At the PBEsol+DMFT level, CrNa6S4 (P63mc) shows a maximum PM-phase persistent d-shell moment of 3.857 μ_B and a largest instantaneous d-electron local moment of 3.961 μ_B.
At the PET-OMat-S (machine-learned potential) level, NiZrHf2Si4 (Pmm2) shows an atomic volume of 16.5 Å³/atom.
According to r2SCAN, Mg5CdSSe5 (P3m1) has an atomic volume of 26.0 Å³/atom.
According to PBEsol+SOC, CaMnTeSO8 (P3m1) has a largest on-site spin moment of 4.432 μ_B and a maximum magnitude of the site-projected orbital moment of 0.001 μ_B.